Calculated properties

We ran r²SCAN ΔSCF on HSE06 geometries on an Al atom (bonded to 4 O at 1.71 to 1.80 Å; 1.8 Å from the defect's centre; 1.8 Å into the amorphous Al2O3 from the interface) at an O vacancy (charge 0; at the interface) in a stack of Al2O3 on In0.5Ga0.5As(001) (cation-term.) (remark: atoms' shifts narrowly missed their lab check; one small model of the interface; the alloy is an ordered stand-in; includes a wider rearrangement of the stack; its carriers may lie in a trap of the stack's own; atoms move off their sites; the frozen core made Al's shifts 12% off in test molecules) and found that its ΔBE (Al 2p, same atom, with defect minus without) is 0.62 eV. When the band of the C-H stretch of CH bonded to two C and Ru (the higher in wavenumber of 2 such; one mode per cell) at the reacting site after the step Ru(chd)(CO)3 → Ru(chd)(CO)2* + CO (chd = 1,3-cyclohexadiene) on hydroxyl-covered (0001) face of alpha-Al2O3 with 15.3 bridged OH groups/nm² (1.4 nm² cell) is calculated with DFT (PBEsol) (remark: such values missed their lab check in r2SCAN+rVV10; the product may have lower forms), the harmonic vibrational frequency is 3093 cm-1. We ran DFT (r2SCAN) on rhenium solute at the Σ3[1-10](111) symmetrical tilt grain boundary in body-centered cubic tungsten (substituting for W 2.0 Å from the boundary plane, one solute atom per 0.70 nm²) (remark: this method missed its lab check) and found that its segregation energy ΔE_seg from a bulk W substitutional site (negative if bound) is -0.33 eV. When gaseous TiCl2(OMe)2 (name: dichlorodimethoxotitanium) is calculated with binary-encounter-Bethe (BEB) theory on G0W0 levels//ωB97X-D3(BJ) (remark: not checked against measurements), the electron-impact ionisation rate coefficient for Maxwellian electrons at kT = 2 eV is 3.5e-16 m³/s, the electron-impact ionisation rate coefficient for Maxwellian electrons at kT = 3 eV is 3.3e-15 m³/s, the electron-impact ionisation rate coefficient for Maxwellian electrons at kT = 5 eV is 2.4e-14 m³/s and the electron-impact ionisation rate coefficient for Maxwellian electrons at kT = 10 eV is 1.3e-13 m³/s.